{"compound": "Y2IrSb", "space_group": "Amm2, orthorhombic", "method": "r2SCAN meta-GGA", "spectral reflectance R(λ) at 450 nm [%]": 54, "spectral reflectance R(λ) at 550 nm [%]": 50, "spectral reflectance R(λ) at 633 nm [%]": 47, "spectral reflectance R(λ) at 650 nm [%]": 48}
{"compound": "AgSn2Sb2", "space_group": "C2/m, monoclinic", "method": "r2SCAN+rVV10", "spectral reflectance R(λ) at 450 nm [%]": 71, "spectral reflectance R(λ) at 550 nm [%]": 68, "spectral reflectance R(λ) at 633 nm [%]": 65, "spectral reflectance R(λ) at 650 nm [%]": 64}
{"compound": "MgZn2-type NdOs2", "method": "r2SCAN meta-GGA", "spectral reflectance R(λ) at 450 nm [%]": 58, "spectral reflectance R(λ) at 550 nm [%]": 60, "spectral reflectance R(λ) at 633 nm [%]": 65, "spectral reflectance R(λ) at 650 nm [%]": 64}
{"compound": "LaYPd5Ga2", "space_group": "P4/mmm", "method": "r2SCAN meta-GGA", "spectral reflectance R(λ) at 450 nm [%]": 42, "spectral reflectance R(λ) at 550 nm [%]": 55, "spectral reflectance R(λ) at 633 nm [%]": 59, "spectral reflectance R(λ) at 650 nm [%]": 58}
{"compound": "Y4CuIn", "space_group": "P21/m, monoclinic", "method": "r2SCAN meta-GGA", "spectral reflectance R(λ) at 450 nm [%]": 45, "spectral reflectance R(λ) at 550 nm [%]": 52, "spectral reflectance R(λ) at 633 nm [%]": 53, "spectral reflectance R(λ) at 650 nm [%]": 53}
{"compound": "TiTaPdCu", "space_group": "P4mm", "method": "r2SCAN meta-GGA", "spectral reflectance R(λ) at 450 nm [%]": 53, "spectral reflectance R(λ) at 550 nm [%]": 57, "spectral reflectance R(λ) at 633 nm [%]": 57, "spectral reflectance R(λ) at 650 nm [%]": 57}
{"compound": "Sc2AuZn", "space_group": "P4/mmm", "method": "r2SCAN meta-GGA", "spectral reflectance R(λ) at 450 nm [%]": 37, "spectral reflectance R(λ) at 550 nm [%]": 44, "spectral reflectance R(λ) at 633 nm [%]": 45, "spectral reflectance R(λ) at 650 nm [%]": 46}
{"compound": "Sc3As2P", "space_group": "P-3m1, trigonal", "method": "r2SCAN meta-GGA", "spectral reflectance R(λ) at 450 nm [%]": 40, "spectral reflectance R(λ) at 550 nm [%]": 43, "spectral reflectance R(λ) at 633 nm [%]": 41, "spectral reflectance R(λ) at 650 nm [%]": 42}
{"compound": "AuZn2", "space_group": "I4/mmm, tetragonal", "method": "r2SCAN meta-GGA", "spectral reflectance R(λ) at 450 nm [%]": 64, "spectral reflectance R(λ) at 550 nm [%]": 63, "spectral reflectance R(λ) at 633 nm [%]": 83, "spectral reflectance R(λ) at 650 nm [%]": 84}
{"compound": "ScHfPdAu", "space_group": "F-43m, cubic", "method": "r2SCAN meta-GGA", "spectral reflectance R(λ) at 450 nm [%]": 23, "spectral reflectance R(λ) at 550 nm [%]": 43, "spectral reflectance R(λ) at 633 nm [%]": 57, "spectral reflectance R(λ) at 650 nm [%]": 58}
{"compound": "Ti4Ta2C5", "space_group": "C2/m, monoclinic", "method": "r2SCAN meta-GGA", "spectral reflectance R(λ) at 450 nm [%]": 44, "spectral reflectance R(λ) at 550 nm [%]": 48, "spectral reflectance R(λ) at 633 nm [%]": 50, "spectral reflectance R(λ) at 650 nm [%]": 50}
{"compound": "CaNiCuGa", "space_group": "R3m, rhombohedral", "method": "r2SCAN meta-GGA", "spectral reflectance R(λ) at 450 nm [%]": 49, "spectral reflectance R(λ) at 550 nm [%]": 52, "spectral reflectance R(λ) at 633 nm [%]": 55, "spectral reflectance R(λ) at 650 nm [%]": 57}
{"compound": "PrRh4B4", "space_group": "P42/nmc, tetragonal", "method": "r2SCAN meta-GGA", "spectral reflectance R(λ) at 450 nm [%]": 53, "spectral reflectance R(λ) at 550 nm [%]": 51, "spectral reflectance R(λ) at 633 nm [%]": 52, "spectral reflectance R(λ) at 650 nm [%]": 53}
{"compound": "Pd2Au3Zn4", "space_group": "C2/m, monoclinic", "method": "r2SCAN meta-GGA", "spectral reflectance R(λ) at 450 nm [%]": 43, "spectral reflectance R(λ) at 550 nm [%]": 74, "spectral reflectance R(λ) at 633 nm [%]": 78, "spectral reflectance R(λ) at 650 nm [%]": 78}
{"compound": "Ca5CuZn4", "space_group": "P4/mmm, tetragonal", "method": "r2SCAN meta-GGA", "spectral reflectance R(λ) at 450 nm [%]": 52, "spectral reflectance R(λ) at 550 nm [%]": 48, "spectral reflectance R(λ) at 633 nm [%]": 50, "spectral reflectance R(λ) at 650 nm [%]": 56}
{"compound": "Ti4Ga3", "space_group": "P63/m, hexagonal", "method": "r2SCAN meta-GGA", "spectral reflectance R(λ) at 450 nm [%]": 55, "spectral reflectance R(λ) at 550 nm [%]": 53, "spectral reflectance R(λ) at 633 nm [%]": 51, "spectral reflectance R(λ) at 650 nm [%]": 52}
{"compound": "MgRh2Cu", "space_group": "P4/mmm, tetragonal", "method": "r2SCAN meta-GGA", "spectral reflectance R(λ) at 450 nm [%]": 56, "spectral reflectance R(λ) at 550 nm [%]": 55, "spectral reflectance R(λ) at 633 nm [%]": 61, "spectral reflectance R(λ) at 650 nm [%]": 63}
{"compound": "PdPtCuAg", "space_group": "R3m, rhombohedral", "method": "r2SCAN meta-GGA", "spectral reflectance R(λ) at 450 nm [%]": 57, "spectral reflectance R(λ) at 550 nm [%]": 60, "spectral reflectance R(λ) at 633 nm [%]": 62, "spectral reflectance R(λ) at 650 nm [%]": 62}
{"compound": "La5Pb3Sb", "space_group": "P63/mcm", "method": "r2SCAN meta-GGA", "spectral reflectance R(λ) at 450 nm [%]": 42, "spectral reflectance R(λ) at 550 nm [%]": 48, "spectral reflectance R(λ) at 633 nm [%]": 47, "spectral reflectance R(λ) at 650 nm [%]": 46}
{"compound": "Zn2InAl", "space_group": "R-3m, rhombohedral", "method": "r2SCAN meta-GGA", "spectral reflectance R(λ) at 450 nm [%]": 87, "spectral reflectance R(λ) at 550 nm [%]": 84, "spectral reflectance R(λ) at 633 nm [%]": 81, "spectral reflectance R(λ) at 650 nm [%]": 80}
{"compound": "YRuIn2", "space_group": "Cmcm, orthorhombic", "method": "r2SCAN meta-GGA", "spectral reflectance R(λ) at 450 nm [%]": 56, "spectral reflectance R(λ) at 550 nm [%]": 49, "spectral reflectance R(λ) at 633 nm [%]": 49, "spectral reflectance R(λ) at 650 nm [%]": 49}
{"compound": "Y2MgSn9", "space_group": "P4/mmm, tetragonal", "method": "r2SCAN meta-GGA", "spectral reflectance R(λ) at 450 nm [%]": 75, "spectral reflectance R(λ) at 550 nm [%]": 78, "spectral reflectance R(λ) at 633 nm [%]": 81, "spectral reflectance R(λ) at 650 nm [%]": 81}
{"compound": "Sc4Ir7Si6", "space_group": "Im-3m", "method": "r2SCAN meta-GGA", "spectral reflectance R(λ) at 450 nm [%]": 50, "spectral reflectance R(λ) at 550 nm [%]": 50, "spectral reflectance R(λ) at 633 nm [%]": 46, "spectral reflectance R(λ) at 650 nm [%]": 45}
{"compound": "HfZr2Cu3Al3", "space_group": "Amm2, orthorhombic", "method": "r2SCAN meta-GGA", "spectral reflectance R(λ) at 450 nm [%]": 54, "spectral reflectance R(λ) at 550 nm [%]": 56, "spectral reflectance R(λ) at 633 nm [%]": 53, "spectral reflectance R(λ) at 650 nm [%]": 53}
{"compound": "Sc3NiIr2Sn3", "space_group": "P-62m, hexagonal", "method": "r2SCAN meta-GGA", "spectral reflectance R(λ) at 450 nm [%]": 46, "spectral reflectance R(λ) at 550 nm [%]": 46, "spectral reflectance R(λ) at 633 nm [%]": 50, "spectral reflectance R(λ) at 650 nm [%]": 51}
{"compound": "Sr3Zn4Si4", "space_group": "Immm, orthorhombic", "method": "r2SCAN meta-GGA", "spectral reflectance R(λ) at 450 nm [%]": 52, "spectral reflectance R(λ) at 550 nm [%]": 45, "spectral reflectance R(λ) at 633 nm [%]": 40, "spectral reflectance R(λ) at 650 nm [%]": 40}
{"compound": "BaCaLa2Se4", "space_group": "P2/m, monoclinic", "method": "r2SCAN+rVV10", "spectral reflectance R(λ) at 450 nm [%]": 11, "spectral reflectance R(λ) at 550 nm [%]": 9, "spectral reflectance R(λ) at 633 nm [%]": 13, "spectral reflectance R(λ) at 650 nm [%]": 13}
{"compound": "MoCr4Ga", "space_group": "F-43m, cubic", "method": "r2SCAN meta-GGA", "spectral reflectance R(λ) at 450 nm [%]": 62, "spectral reflectance R(λ) at 550 nm [%]": 64, "spectral reflectance R(λ) at 633 nm [%]": 60, "spectral reflectance R(λ) at 650 nm [%]": 62}
{"compound": "Y4Ag3Au", "space_group": "P4/mmm, tetragonal", "method": "r2SCAN meta-GGA", "spectral reflectance R(λ) at 450 nm [%]": 32, "spectral reflectance R(λ) at 550 nm [%]": 38, "spectral reflectance R(λ) at 633 nm [%]": 52, "spectral reflectance R(λ) at 650 nm [%]": 56}
{"compound": "CaYPd6", "space_group": "P4/mmm, tetragonal", "method": "r2SCAN meta-GGA", "spectral reflectance R(λ) at 450 nm [%]": 50, "spectral reflectance R(λ) at 550 nm [%]": 49, "spectral reflectance R(λ) at 633 nm [%]": 42, "spectral reflectance R(λ) at 650 nm [%]": 44}
{"compound": "BaSrAu2Bi2", "space_group": "P-3m1, trigonal", "method": "r2SCAN+rVV10", "spectral reflectance R(λ) at 450 nm [%]": 50, "spectral reflectance R(λ) at 550 nm [%]": 56, "spectral reflectance R(λ) at 633 nm [%]": 50, "spectral reflectance R(λ) at 650 nm [%]": 50}
{"compound": "Y6GeSb3Se2", "space_group": "C2/m, monoclinic", "method": "r2SCAN+rVV10", "spectral reflectance R(λ) at 450 nm [%]": 35, "spectral reflectance R(λ) at 550 nm [%]": 36, "spectral reflectance R(λ) at 633 nm [%]": 37, "spectral reflectance R(λ) at 650 nm [%]": 38}